Computed values

Within r2SCAN, MoIrSi (F-43m) is found to have a volume of 16.5 A^3/atom.